{"compound": "aminated m-HfO2(001) with 3.8 bridging NH2/nm² and 3.8 bridging OH/nm²", "system": "surface Hf atom (bonded to 5 O and N, and to Cl of the adsorbate; 1.2 Å below the adsorbate-free surface's top heavy atom) beside intact adsorbed MoO2Cl2, at a coverage of 0.95/nm²", "method": "r2SCAN ΔSCF on r2SCAN+rVV10 geometries", "remark": "its lab check passed, but had no case like this; the surface is metastable, as it has a lower form; its calibration, in a metal, may not carry over; less sure for a transition metal in a compound", "EB(Hf 4f7/2) (adsorbate-free surface E_vac = 0, calibrated to one experimental line) [eV]": 20.84}